First-principles data

[GGA-PBEsol] CoCu2Al (Immm), (001) in-plane biaxial strain of +1.5%, no out-of-plane cell relaxation: density of states within about 0.2 eV of the Fermi energy = 0.697 states/eV per atom, ⟨v_F⟩ = 3.350 10⁵ m/s, mean in-plane stress (negative in compression) = 5.942 GPa
[GGA-PBEsol] NbWV2O8 (Imm2): density of states within about 0.4 eV of the Fermi energy = 0.495 states/eV per atom, degree of spin polarisation around E_F = 26.40 %
[r2SCAN+rVV10] NbWMo2Se8 (P-6m2), +1.5% [1-100] uniaxial strain: lattice parameter along the a axis = 3.382 Å, c = 26.02 Å, mass per unit volume = 7.158 g cm⁻³, mean distance to the closest neighbouring atom = 2.549 Å, minimum distance from Mo to its nearest neighbors = 2.538 Å, distance from molybdenum to the furthest atom in its first coordination sphere = 2.552 Å
[DFT-LDA] AlBP2, sheet (remark: without LO-TO splitting): maximum zone-center phonon frequency (no LO-TO splitting) = 879 cm^-1